Relaxed structures from a DFT study of these cases:
- an O vacancy with 2 Al in place of 2 Hf beside it near the interface of monoclinic HfO2(001) on amorphous SiO2
- an O vacancy near the interface of monoclinic HfO2(001) on amorphous SiO2

They can include metastable forms and reference structures, such as a clean host or a free molecule. Learned potentials proposed many of the starting structures, and made any amorphous part.

A periodic cell (Al2Hf48O177Si39, charge -1, net moment 1 μB), relaxed in r2SCAN:
266
Lattice="11.4649 0 0 0.1224 11.5557 0 0 0 26.6217" pbc="T T T"
O 10.508 1.857 0.122
O 0.534 4.112 0.078
O 2.894 8.678 0.107
O 7.952 8.851 0.114
O 3.481 11.363 0.111
O 1.183 6.772 0.219
O 6.207 4.204 0.335
O 2.811 2.343 0.531
O 9.652 5.346 0.52
O 0.608 9.355 0.534
O 7.481 0.291 0.632
Hf 5.71 11.441 0.708
O 5.461 7.072 0.789
Hf 3.553 6.824 1.004
Hf 10.015 9.056 0.995
Hf 0.802 2.278 1.244
Hf 7.807 4.532 1.287
Hf 9.148 0.825 1.431
Hf 4.772 3.229 1.402
Hf 0.162 5.629 1.604
Hf 2.444 10.142 1.578
Hf 6.848 8.027 1.703
O 1.231 0.361 1.788
O 8.353 2.726 1.84
O 3.669 4.936 1.78
O 5.909 9.784 1.922
O 10.66 7.397 2.01
O 5.514 1.49 2.373
O 10.168 10.737 2.414
O 7.784 6.219 2.483
O 0.957 3.823 2.561
O 3.337 8.413 2.595
O 10.85 1.798 2.75
O 8.649 8.723 2.739
O 1.738 6.329 2.815
O 3.903 11.018 2.8
O 6.347 4.065 2.868
O 10.356 5.168 3.233
O 8.177 0.607 3.31
O 3.6 2.907 3.251
O 1.292 9.794 3.292
O 5.933 7.635 3.528
Hf 0.261 0.064 3.676
Hf 7.203 2.352 3.737
Hf 2.681 4.675 3.719
Hf 9.539 7.034 3.736
Hf 4.897 9.417 3.788
Hf 4.032 1.111 4.059
Hf 8.711 10.354 4.133
Hf 10.909 3.413 4.176
Hf 6.372 5.744 4.215
Hf 1.835 7.992 4.164
O 1.992 0.856 4.414
O 8.907 3.094 4.536
O 4.379 5.439 4.511
O 6.708 10.087 4.502
O 11.282 7.629 4.566
O 5.928 1.377 5.071
O 1.368 3.704 5.111
O 8.276 5.999 5.128
O 10.601 10.619 5.06
O 3.717 8.314 5.192
O 11.203 1.541 5.329
O 2.13 6.155 5.421
O 9.005 8.457 5.384
O 4.438 10.798 5.379
O 6.668 3.848 5.455
O 3.664 2.118 5.927
O 1.434 9.048 5.937
O 10.554 4.468 5.951
O 8.337 11.368 5.963
O 6.019 6.66 6.089
Hf 1.653 1.812 6.294
Hf 10.913 8.714 6.348
Hf 8.544 4.133 6.401
Hf 3.99 6.422 6.423
Hf 6.336 11.042 6.36
Hf 9.952 0.521 6.738
Hf 5.383 2.799 6.784
Hf 0.833 5.141 6.798
Hf 7.759 7.425 6.824
Hf 3.193 9.717 6.786
O 2.217 11.516 7.034
O 9.035 2.332 7.177
O 4.447 4.6 7.182
O 11.404 6.956 7.224
O 6.794 9.209 7.15
O 6.292 1.116 7.724
O 1.73 3.435 7.717
O 10.948 10.369 7.653
O 8.629 5.737 7.766
O 4.106 8.022 7.806
O 0.177 1.391 7.897
O 9.433 8.29 8.03
O 4.852 10.596 7.982
O 7.084 3.686 8.109
O 2.518 5.99 8.054
O 2.1 9.374 8.533
O 8.956 0.218 8.575
O 4.334 2.492 8.583
O 11.21 4.801 8.574
O 6.76 7.135 8.737
Hf 1.164 11.204 8.852
Hf 8.019 1.982 9.03
Hf 3.38 4.268 9.007
Hf 5.768 8.918 9.017
Hf 10.327 6.636 9.058
Hf 4.799 0.684 9.406
Hf 0.237 2.975 9.364
Hf 9.504 9.928 9.389
Hf 7.138 5.293 9.499
Hf 2.592 7.633 9.489
O 2.768 0.331 9.682
O 7.52 9.704 9.767
O 9.701 2.718 9.902
O 5.15 4.926 9.902
O 0.616 7.177 9.939
O 11.435 10.119 10.198
O 6.723 0.966 10.348
O 2.073 3.209 10.32
O 0.419 1.017 10.441
O 9.032 5.592 10.368
O 4.516 7.816 10.435
O 5.242 10.315 10.568
O 2.888 5.663 10.658
O 9.797 8.05 10.715
O 7.541 3.463 10.77
O 11.308 4.114 11.13
O 4.399 1.652 11.154
Al 9.463 4.032 11.197
O 2.21 8.831 11.165
O 9.263 11.122 11.163
Hf 2.285 1.216 11.531
O 6.72 6.206 11.508
Al 11.005 11.345 11.539
Hf 4.723 5.936 11.689
Hf 0.207 8.26 11.749
Hf 7.302 10.64 11.673
Hf 6.281 2.354 11.949
Hf 3.962 9.512 11.961
Hf 1.572 4.616 12.051
Hf 8.422 7.075 12.326
O 7.705 8.88 12.376
O 3.016 11.15 12.36
O 4.949 3.882 12.512
O 1.461 6.854 12.629
O 11.138 9.945 12.695
O 0.434 0.575 12.836
O 2.507 2.868 12.855
O 9.323 4.658 12.86
O 7.469 0.806 12.95
O 4.025 7.721 13.048
O 10.415 6.897 13.094
O 5.615 10.606 13.077
O 3.296 5.401 13.303
Si 3.965 3.066 13.562
O 7.189 3.118 13.597
O 0.447 4.68 13.645
Si 2.733 6.883 13.639
O 4.729 1.578 13.663
Si 10.467 5.352 13.799
Si 8.183 1.924 14.025
Si 0.539 10.915 13.995
O 1.529 9.485 14.075
Si 5.019 0.046 14.265
O 7.945 6.823 14.264
O 3.917 10.824 14.94
O 10.665 10.808 14.984
O 1.376 0.203 15.136
O 3.785 3.491 15.073
O 2.315 7.282 15.152
O 10.198 5.181 15.406
O 6.025 0.288 15.494
Si 1.517 8.665 15.482
O 8.86 8.935 15.54
O 8.091 1.719 15.657
Si 8.073 7.519 15.701
O 11.437 8.467 15.894
Si 10.258 9.603 15.964
Si 2.694 11.09 15.96
O 6.618 7.805 16.343
Si 6.7 1.405 16.44
Si 4.415 3.601 16.538
O 5.777 2.731 16.635
O 2.263 9.623 16.562
O 4.629 5.181 16.784
Si 10.069 5.652 16.946
O 8.816 6.667 16.893
O 3.135 0.464 17.148
O 11.405 6.412 17.475
O 10.141 10.119 17.485
O 3.281 3.069 17.563
O 4.41 7.73 17.609
Si 5.936 8.294 17.707
O 6.157 9.88 17.832
O 6.943 0.779 17.909
Si 4.02 6.179 17.903
O 2.439 6.014 18.041
O 9.863 4.489 18.105
Si 2.871 1.648 18.203
O 1.32 1.623 18.631
Si 0.997 6.281 18.683
Si 6.87 10.98 18.782
Si 9.927 10.456 19.032
O 6.52 7.673 19.107
O 4.749 5.727 19.279
O 8.333 10.545 19.338
O 10.577 0.275 19.362
O 3.854 1.446 19.454
Si 10.556 4.26 19.582
O 0.511 5.043 19.606
O 1.087 7.61 19.588
Si 0.211 1.369 19.781
O 10.837 2.726 19.964
Si 5.989 6.448 20.014
O 10.598 9.32 19.979
O 5.846 11.19 20.021
O 7.216 5.438 20.25
O 1.703 10.02 20.432
Si 0.587 8.826 20.498
Si 4.668 0.699 20.616
O 9.649 4.827 20.801
O 1.011 0.908 21.135
O 5.603 1.782 21.364
Si 8.197 4.993 21.454
O 5.401 6.87 21.478
Si 2.054 11.175 21.535
O 3.642 11.539 21.539
O 7.621 3.565 22.033
O 5.118 4.248 21.994
O 0.474 8.397 22.067
Si 6.11 2.999 22.277
Si 4.989 5.758 22.581
O 8.225 6.168 22.602
O 1.608 10.573 22.991
O 3.515 5.906 23.168
Si 0.678 9.284 23.408
O 5.998 2.424 23.8
O 5.987 5.879 23.85
Si 7.401 6.625 23.944
O 10.709 9.766 23.956
O 7.147 8.195 24.234
O 10.173 0.692 24.335
O 11.224 3.005 24.444
O 1.746 4.634 24.403
O 8.26 10.464 24.524
O 3.52 1.464 24.604
Si 3.236 5.193 24.606
O 1.321 8.415 24.611
O 10.764 5.546 24.765
Si 9.801 10.774 24.814
Si 4.818 2.441 24.886
O 4.201 3.924 24.933
Si 0.347 4.372 25.087
Si 11.106 1.622 25.227
O 8.195 6.048 25.235
Si 7.276 9.427 25.305
O 1.145 1.101 25.697
O 5.945 10.205 25.747
O 3.455 6.22 25.773
Si 9.712 6.254 25.766
Si 2.777 1.131 26.006
O 10.159 7.763 26.014
Si 1.391 8.256 26.214
O 5.257 1.866 26.357
O 9.986 10.785 26.429

A periodic cell (Al2Hf48O177Si39, charge +2), relaxed in r2SCAN:
266
Lattice="11.4649 0 0 0.1224 11.5557 0 0 0 26.6217" pbc="T T T"
O 10.565 1.804 0.116
O 0.58 4.078 0.061
O 2.928 8.645 0.095
O 7.997 8.807 0.103
O 3.534 11.335 0.1
O 1.212 6.75 0.188
O 6.26 4.163 0.32
O 2.867 2.306 0.531
O 9.697 5.296 0.504
O 0.64 9.327 0.502
O 7.516 0.253 0.651
Hf 5.728 11.395 0.73
O 5.473 7.025 0.774
Hf 3.563 6.795 1.036
Hf 10.053 9.006 0.986
Hf 0.858 2.236 1.224
Hf 7.867 4.48 1.272
Hf 9.213 0.772 1.424
Hf 4.817 3.19 1.405
Hf 0.196 5.576 1.582
Hf 2.488 10.111 1.556
Hf 6.89 7.965 1.675
O 1.28 0.32 1.784
O 8.393 2.666 1.826
O 3.731 4.9 1.787
O 5.968 9.725 1.923
O 10.712 7.35 2.002
O 5.571 1.448 2.388
O 10.22 10.682 2.417
O 1.003 3.783 2.547
O 7.828 6.168 2.464
O 3.384 8.377 2.583
O 10.901 1.747 2.745
O 8.687 8.67 2.726
O 1.801 6.29 2.781
O 3.97 10.977 2.77
O 6.396 4.014 2.855
O 3.638 2.851 3.238
O 10.395 5.111 3.209
O 8.232 0.554 3.314
O 1.341 9.746 3.274
O 5.966 7.572 3.504
Hf 0.314 0.012 3.666
Hf 7.246 2.293 3.723
Hf 2.728 4.623 3.702
Hf 9.584 6.979 3.714
Hf 4.95 9.364 3.77
Hf 4.084 1.062 4.05
Hf 1.881 7.945 4.143
Hf 8.766 10.299 4.12
Hf 10.959 3.361 4.154
Hf 6.414 5.687 4.193
O 2.048 0.792 4.422
O 8.957 3.036 4.525
O 4.427 5.357 4.532
O 6.762 10.029 4.502
O 11.331 7.576 4.551
O 5.981 1.317 5.081
O 1.411 3.65 5.1
O 8.314 5.943 5.111
O 10.653 10.566 5.063
O 3.763 8.257 5.18
O 11.259 1.486 5.342
O 6.715 3.79 5.442
O 2.177 6.101 5.406
O 9.05 8.4 5.366
O 4.484 10.744 5.366
O 3.717 2.096 5.912
O 10.597 4.429 5.924
O 1.48 9.009 5.92
O 8.398 11.309 5.981
O 6.059 6.622 6.067
Hf 1.717 1.756 6.288
Hf 10.962 8.662 6.32
Hf 6.391 10.99 6.337
Hf 8.595 4.076 6.368
Hf 4.041 6.37 6.407
Hf 10.023 0.463 6.729
Hf 5.442 2.748 6.775
Hf 0.882 5.081 6.762
Hf 7.798 7.373 6.784
Hf 3.236 9.667 6.761
O 6.838 9.153 7.146
O 2.278 11.473 7.058
O 9.101 2.276 7.177
O 11.451 6.897 7.201
O 4.561 4.579 7.256
O 6.349 1.057 7.736
O 1.79 3.389 7.706
O 8.654 5.686 7.75
O 10.998 10.309 7.665
O 4.14 7.978 7.799
O 0.234 1.327 7.934
O 2.566 5.928 8.047
O 9.471 8.229 7.994
O 4.901 10.55 7.966
O 7.13 3.624 8.089
O 11.227 4.724 8.53
O 2.134 9.32 8.517
O 9.012 0.162 8.602
O 4.359 2.406 8.557
O 6.764 7.073 8.733
Hf 1.222 11.146 8.873
Hf 8.097 1.931 9.008
Hf 3.425 4.191 8.997
Hf 10.355 6.559 8.998
Hf 5.838 8.881 9.004
Hf 0.275 2.932 9.345
Hf 4.865 0.6 9.358
Hf 2.635 7.579 9.438
Hf 9.557 9.84 9.35
Hf 7.18 5.242 9.461
O 2.837 0.258 9.714
O 7.568 9.714 9.743
O 9.78 2.616 9.924
O 0.645 7.101 9.906
O 5.233 4.574 10.127
O 11.485 10.058 10.225
O 2.091 3.185 10.3
O 9.051 5.569 10.346
O 6.737 1.008 10.399
O 4.55 7.76 10.426
O 0.507 0.941 10.533
O 5.276 10.293 10.545
O 2.97 5.638 10.636
O 9.789 8.014 10.648
O 7.676 3.49 10.665
O 4.382 1.697 11.106
O 11.325 4.137 11.088
O 2.221 8.811 11.129
O 9.339 11.081 11.131
Al 9.495 3.984 11.16
Hf 2.374 1.231 11.517
O 6.721 6.106 11.499
Hf 6.085 2.701 11.583
Al 11.072 11.287 11.604
Hf 4.716 5.968 11.72
Hf 0.18 8.2 11.652
Hf 7.355 10.604 11.734
Hf 3.945 9.521 11.883
Hf 1.546 4.666 12.019
O 7.575 8.774 12.245
Hf 8.408 7.011 12.279
O 3 11.14 12.42
O 1.445 6.897 12.629
O 10.877 9.787 12.641
O 2.457 2.957 12.807
O 4.964 3.922 12.761
O 9.284 4.501 12.851
O 0.337 0.552 12.983
O 10.379 6.777 12.992
O 4.02 7.8 13.04
O 5.591 10.741 13.033
O 7.085 2.168 13.17
O 3.286 5.484 13.316
O 8.27 11.398 13.452
O 0.438 4.665 13.621
Si 2.723 6.966 13.631
Si 3.839 3.114 13.659
O 4.339 1.556 13.754
Si 10.419 5.259 13.763
O 1.351 9.751 14.138
Si 4.871 0.106 14.202
Si 7.63 1.1 14.223
O 7.94 6.842 14.219
Si 0.613 11.258 14.347
O 3.602 3.566 15.15
O 2.28 7.479 15.096
O 6.192 0.571 15.164
O 4.046 10.828 15.168
O 10.715 10.983 15.191
O 1.561 0.454 15.336
O 10.13 5.118 15.358
O 8.863 9.002 15.414
Si 1.445 8.805 15.502
O 8.106 1.783 15.644
Si 8.099 7.573 15.647
O 11.391 8.553 15.928
Si 10.196 9.669 16.008
Si 2.812 11.181 16.164
O 6.66 7.847 16.327
Si 6.696 1.601 16.473
O 5.743 2.881 16.534
Si 4.337 3.727 16.561
O 2.2 9.735 16.602
O 4.586 5.299 16.75
O 8.889 6.747 16.816
Si 10.077 5.653 16.887
O 11.467 6.359 17.33
O 3.293 0.506 17.357
O 9.951 10.072 17.537
O 4.447 7.834 17.596
O 3.313 3.15 17.653
Si 5.99 8.345 17.698
O 6.223 9.937 17.781
O 6.785 0.861 17.868
Si 4.031 6.295 17.909
O 9.837 4.537 18.079
O 2.456 6.154 18.061
Si 2.908 1.75 18.339
O 1.336 1.662 18.632
Si 0.968 6.332 18.622
Si 6.802 11.057 18.789
O 6.553 7.733 19.108
Si 9.852 10.536 19.071
O 4.787 5.795 19.246
O 10.58 0.331 19.253
O 8.27 10.75 19.39
Si 10.556 4.303 19.548
O 0.512 5.084 19.54
O 0.908 7.689 19.484
O 3.825 1.651 19.64
Si 0.196 1.407 19.76
O 10.828 2.767 19.925
Si 6.024 6.492 20.01
O 5.713 11.235 19.958
O 10.502 9.431 20.06
O 7.24 5.469 20.232
O 1.646 10.034 20.416
Si 0.502 8.867 20.484
Si 4.626 0.745 20.699
O 9.674 4.872 20.778
O 0.959 0.917 21.121
Si 8.223 5.008 21.433
O 5.65 1.715 21.479
O 5.425 6.868 21.482
Si 1.999 11.181 21.528
O 3.588 11.543 21.56
O 7.662 3.568 21.997
O 5.156 4.228 21.993
O 0.448 8.38 22.04
Si 6.168 2.997 22.302
Si 5.022 5.741 22.573
O 8.249 6.166 22.598
O 1.551 10.572 22.981
O 3.551 5.88 23.177
Si 0.667 9.251 23.386
O 6.093 2.482 23.851
O 6.011 5.86 23.853
Si 7.426 6.603 23.938
O 10.702 9.687 23.987
O 7.171 8.173 24.235
O 10.232 0.637 24.33
O 11.251 2.963 24.432
O 1.778 4.586 24.383
O 8.273 10.457 24.533
O 3.61 1.451 24.606
Si 3.259 5.152 24.596
O 1.358 8.389 24.574
O 10.799 5.508 24.747
Si 9.82 10.738 24.809
Si 4.894 2.443 24.907
O 4.234 3.912 24.986
Si 0.376 4.329 25.064
Si 11.158 1.579 25.211
O 8.221 6.024 25.235
Si 7.308 9.397 25.299
O 1.207 1.082 25.686
Si 9.743 6.206 25.746
O 3.42 6.182 25.79
O 5.984 10.173 25.774
Si 2.839 1.107 25.989
O 10.2 7.712 26.017
Si 1.431 8.236 26.171
O 5.32 1.843 26.38
O 9.992 10.753 26.438

A periodic cell (Al2Hf48O177Si39), relaxed in r2SCAN:
266
Lattice="11.4649 0 0 0.1224 11.5557 0 0 0 26.6217" pbc="T T T"
O 10.539 1.834 0.117
O 0.564 4.092 0.068
O 2.921 8.661 0.093
O 7.981 8.833 0.109
O 3.509 11.347 0.106
O 1.216 6.753 0.222
O 6.235 4.189 0.335
O 2.842 2.327 0.522
O 9.679 5.322 0.513
O 0.635 9.337 0.525
O 7.504 0.275 0.629
Hf 5.735 11.418 0.704
O 5.499 7.061 0.757
Hf 3.594 6.809 0.982
Hf 10.045 9.032 0.987
Hf 0.834 2.258 1.232
Hf 7.839 4.508 1.283
Hf 9.176 0.799 1.42
Hf 4.799 3.21 1.395
Hf 0.191 5.607 1.593
Hf 2.472 10.121 1.563
Hf 6.879 8.003 1.692
O 1.263 0.341 1.786
O 8.381 2.701 1.841
O 3.711 4.93 1.788
O 5.945 9.761 1.925
O 10.691 7.375 2.012
O 5.544 1.474 2.378
O 10.198 10.713 2.414
O 7.811 6.196 2.48
O 0.985 3.802 2.553
O 3.363 8.39 2.585
O 10.881 1.774 2.746
O 8.678 8.696 2.736
O 1.757 6.301 2.825
O 3.935 10.995 2.792
O 6.376 4.041 2.868
O 3.612 2.877 3.232
O 10.377 5.139 3.223
O 8.199 0.577 3.302
O 1.319 9.767 3.282
O 5.941 7.596 3.509
Hf 0.293 0.037 3.663
Hf 7.231 2.324 3.726
Hf 2.711 4.65 3.711
Hf 9.569 7.005 3.726
Hf 4.924 9.388 3.775
Hf 4.064 1.09 4.046
Hf 8.742 10.328 4.119
Hf 10.939 3.389 4.161
Hf 6.398 5.718 4.206
Hf 1.864 7.968 4.151
O 2.028 0.817 4.422
O 8.937 3.063 4.534
O 4.41 5.382 4.542
O 6.739 10.042 4.507
O 11.312 7.599 4.569
O 5.957 1.345 5.074
O 1.392 3.68 5.105
O 8.298 5.971 5.125
O 10.63 10.591 5.058
O 3.745 8.283 5.188
O 11.239 1.514 5.327
O 2.165 6.13 5.428
O 9.033 8.427 5.385
O 4.468 10.769 5.374
O 6.697 3.816 5.454
O 3.695 2.126 5.908
O 10.581 4.454 5.938
O 1.461 9.038 5.926
O 8.368 11.35 5.948
O 6.046 6.652 6.079
Hf 1.692 1.784 6.283
Hf 10.944 8.688 6.337
Hf 6.37 11.012 6.343
Hf 8.575 4.103 6.383
Hf 4.025 6.392 6.423
Hf 9.991 0.486 6.715
Hf 5.419 2.765 6.782
Hf 0.861 5.115 6.78
Hf 7.787 7.398 6.81
Hf 3.22 9.69 6.771
O 2.272 11.504 7.06
O 9.078 2.304 7.171
O 11.446 6.935 7.228
O 6.836 9.187 7.168
O 4.539 4.597 7.259
O 6.32 1.08 7.731
O 1.768 3.415 7.71
O 10.98 10.343 7.656
O 8.642 5.708 7.767
O 4.128 8.002 7.806
O 0.211 1.36 7.9
O 9.459 8.256 8.029
O 4.882 10.57 7.973
O 7.113 3.641 8.101
O 2.555 5.952 8.058
O 8.966 0.176 8.539
O 2.116 9.343 8.521
O 4.329 2.42 8.561
O 11.223 4.769 8.552
O 6.747 7.09 8.738
Hf 1.197 11.176 8.858
Hf 8.073 1.934 9.002
Hf 3.407 4.21 9.009
Hf 10.363 6.609 9.044
Hf 5.818 8.904 9.02
Hf 0.259 2.949 9.34
Hf 4.818 0.617 9.392
Hf 9.531 9.906 9.371
Hf 7.171 5.261 9.474
Hf 2.622 7.605 9.456
O 2.793 0.272 9.744
O 7.553 9.701 9.786
O 9.748 2.658 9.898
O 0.65 7.134 9.948
O 5.217 4.615 10.105
O 11.465 10.082 10.212
O 2.071 3.197 10.309
O 6.713 1.01 10.386
O 9.046 5.596 10.365
O 4.548 7.752 10.431
O 0.453 0.99 10.458
O 5.223 10.289 10.54
O 2.952 5.648 10.637
O 7.65 3.509 10.696
O 9.815 8.043 10.717
O 4.359 1.713 11.129
O 11.309 4.133 11.098
O 2.238 8.835 11.139
O 9.318 11.137 11.109
Al 9.481 4.001 11.164
O 6.723 6.133 11.498
Hf 2.285 1.22 11.561
Hf 6.093 2.655 11.618
Al 11.042 11.321 11.558
Hf 4.72 5.975 11.705
Hf 0.206 8.257 11.726
Hf 7.427 10.603 11.766
Hf 3.947 9.52 11.921
Hf 1.544 4.667 12.018
Hf 8.422 7.014 12.295
O 7.608 8.778 12.313
O 3.075 11.17 12.445
O 1.462 6.893 12.652
O 11.203 9.928 12.73
O 2.474 2.96 12.81
O 5.009 3.922 12.776
O 0.477 0.567 12.854
O 9.287 4.531 12.86
O 4.042 7.759 13.047
O 5.66 10.783 13.018
O 10.389 6.806 13.053
O 7.141 2.103 13.171
O 3.293 5.443 13.288
O 8.353 11.353 13.52
O 0.439 4.659 13.623
Si 3.856 3.131 13.655
Si 2.747 6.925 13.65
O 4.394 1.586 13.789
Si 10.432 5.269 13.78
Si 0.638 10.913 14.024
O 1.628 9.495 14.115
Si 4.899 0.112 14.188
O 7.934 6.775 14.239
Si 7.681 1.058 14.252
O 1.542 0.228 15.098
O 4.115 10.786 15.145
O 10.822 10.797 15.077
O 6.225 0.551 15.177
O 3.61 3.578 15.153
O 2.39 7.3 15.183
O 10.162 5.095 15.383
Si 1.591 8.68 15.527
O 8.965 8.866 15.451
O 8.128 1.775 15.672
Si 8.112 7.494 15.665
O 11.519 8.438 15.929
Si 10.324 9.555 15.968
Si 2.777 11.11 16.026
O 6.677 7.845 16.325
Si 6.707 1.578 16.476
O 5.747 2.855 16.546
Si 4.344 3.705 16.564
O 2.298 9.66 16.619
O 4.613 5.271 16.779
Si 10.061 5.587 16.919
O 8.824 6.624 16.861
O 3.182 0.535 17.192
O 11.414 6.332 17.414
O 10.085 10.024 17.491
O 4.444 7.803 17.591
O 3.319 3.14 17.663
Si 5.982 8.329 17.685
O 6.196 9.923 17.778
O 6.792 0.84 17.878
Si 4.022 6.269 17.912
O 9.848 4.444 18.095
O 2.444 6.11 18.058
Si 2.884 1.706 18.26
O 1.327 1.681 18.637
Si 0.967 6.275 18.658
Si 6.835 11.02 18.772
Si 9.913 10.477 19.015
O 6.546 7.723 19.1
O 10.609 0.285 19.253
O 4.765 5.796 19.269
O 8.321 10.676 19.302
O 3.841 1.493 19.523
Si 10.557 4.242 19.572
O 0.523 5.01 19.564
O 0.949 7.61 19.555
Si 0.21 1.371 19.767
O 10.816 2.711 19.982
Si 6.017 6.491 20.011
O 10.539 9.379 20.031
O 5.804 11.191 19.998
O 7.235 5.466 20.227
O 1.677 9.984 20.426
Si 0.526 8.823 20.504
Si 4.65 0.697 20.654
O 9.663 4.844 20.78
O 0.992 0.873 21.114
O 5.616 1.749 21.403
Si 8.21 5 21.434
O 5.432 6.882 21.483
Si 2.033 11.14 21.528
O 3.623 11.508 21.543
O 7.639 3.561 21.992
O 5.146 4.245 21.975
O 0.442 8.372 22.067
Si 6.136 2.996 22.277
Si 5.015 5.752 22.572
O 8.241 6.163 22.591
O 1.589 10.545 22.985
O 3.539 5.89 23.154
Si 0.669 9.252 23.41
O 6.043 2.441 23.807
O 6.01 5.864 23.844
Si 7.423 6.612 23.939
O 10.707 9.731 23.974
O 7.171 8.182 24.231
O 10.203 0.668 24.331
O 11.249 2.984 24.435
O 1.771 4.614 24.388
O 8.27 10.462 24.531
O 3.563 1.447 24.596
Si 3.259 5.174 24.592
O 1.334 8.385 24.602
O 10.791 5.526 24.757
Si 9.813 10.759 24.819
Si 4.854 2.432 24.886
O 4.224 3.909 24.932
Si 0.373 4.351 25.076
Si 11.136 1.602 25.219
O 8.221 6.032 25.226
Si 7.296 9.41 25.304
O 1.178 1.086 25.69
O 3.475 6.202 25.759
Si 9.737 6.231 25.758
O 5.962 10.179 25.753
Si 2.811 1.115 25.995
O 10.189 7.737 26.018
Si 1.416 8.233 26.205
O 5.288 1.851 26.357
O 10.003 10.771 26.435
